{"compound": "Sc5Sb2As", "space_group": "Pnma, orthorhombic", "method": "DFT-r2SCAN", "absolute value of eQV_zz/h at the arsenic nucleus [MHz]": 34.1, "frequency of the uppermost As NQR line [MHz]": 17.2}
{"compound": "BaV(SO4)2", "space_group": "R-3, rhombohedral", "method": "r2SCAN+U", "average electron effective mass [m_e]": 11.00}
{"compound": "KLiPdF5", "space_group": "C2/c", "method": "DFT-r2SCAN", "average electron effective mass [m_e]": 9.10}
{"compound": "Ca2RhGa", "space_group": "P21/m", "method": "DFT-r2SCAN", "average QTAIM atomic volume of Ca [Å³]": 15.8, "average QTAIM atomic volume of Rh [Å³]": 36.5, "average QTAIM atomic volume of Ga [Å³]": 30.1}
{"compound": "IrSiSe", "space_group": "P2_1/c, monoclinic", "method": "DFT-r2SCAN", "average QTAIM atomic volume of Ir [Å³]": 21.3, "average QTAIM atomic volume of Si [Å³]": 9.9, "average QTAIM atomic volume of Se [Å³]": 20.8}
{"compound": "LiCaPdF6", "space_group": "P42nm", "method": "DFT-r2SCAN", "EFG tensor eigenvalue V_zz for Li [×10²¹ V/m²]": -0.075, "(V_xx − V_yy)/V_zz at the Li site": 0.28, "absolute value of eQV_zz/h at the lithium nucleus [MHz]": 0.073, "frequency of the uppermost Li NQR line [MHz]": 0.037, "EFG tensor eigenvalue V_zz for Ca [×10²¹ V/m²]": -2.56, "(V_xx − V_yy)/V_zz at the Ca site": 0.91}
{"compound": "NpCoBeP2", "space_group": "I-4m2, tetragonal", "method": "DFT-r2SCAN", "imaginary part of the interband dielectric function at 3 eV": 11, "imaginary part of the interband dielectric function at 5 eV": 9.8}
{"compound": "ScPd7Te2", "space_group": "I4/mmm, tetragonal", "method": "DFT-r2SCAN", "spectral reflectance R(λ) at 450 nm [%]": 52, "spectral reflectance R(λ) at 550 nm [%]": 58, "spectral reflectance R(λ) at 633 nm [%]": 59, "spectral reflectance R(λ) at 650 nm [%]": 59}
{"compound": "SnGeSe2", "space_group": "Pmn2_1, orthorhombic", "method": "r2SCAN+rVV10", "nearest-neighbour Ge–Se distance [Å]": 2.56, "nearest-neighbour Sn–Se distance [Å]": 2.74}
{"compound": "La2Pt4CuGe3", "space_group": "P-4m2, tetragonal", "method": "DFT-r2SCAN", "maximum ρλ over the transport axes [×10⁻¹⁶ Ω m²]": 45.6}
{"compound": "K3Li2AuF9", "space_group": "C2/m, monoclinic", "method": "DFT-r2SCAN", "formation enthalpy [eV/atom]": -2.44}
{"compound": "TaMo2", "space_group": "P-3m1, trigonal", "method": "DFT-r2SCAN", "maximum ρλ over the transport axes [×10⁻¹⁶ Ω m²]": 8.63}